Crystal; Symmetry; Theory; B0 [GPa]
Ir6MoTi; P-6m2, no. 187; r2SCAN meta-GGA; 342
Sr6Se5S; C2/m; r2SCAN+rVV10; 48
ZnLuRbS3; Cmcm, no. 63; r2SCAN+rVV10; 36
In2PdEu; Cmcm, no. 63; r2SCAN meta-GGA; 63
Nd10S19; P42/n, no. 86; r2SCAN meta-GGA; 82
ScZr2NbO; P4/mmm; r2SCAN meta-GGA; 137
MgSc2YO; P4/mmm, no. 123; r2SCAN meta-GGA; 83
NbGaMnO6; P42nm, no. 102; r2SCAN+U; 230
RhPSe; Pmn21, no. 31; r2SCAN meta-GGA; 154
Ta2BaS6; C2/m, no. 12; r2SCAN+rVV10; 43
C6H5BKN3; P-1, no. 2; r2SCAN+rVV10; 10
magnesium ditelluride; Pnnm, no. 58; r2SCAN+rVV10; 42
fluor-buergerite (NaFe3Al6Si6O30B3F); -; r2SCAN+U; 131
SrTiV2O8; P-3m1; r2SCAN meta-GGA; 83
Ni2YGeP; I4mm, no. 107; r2SCAN meta-GGA; 142
ZnPt5Y4; C2/m, no. 12; r2SCAN meta-GGA; 121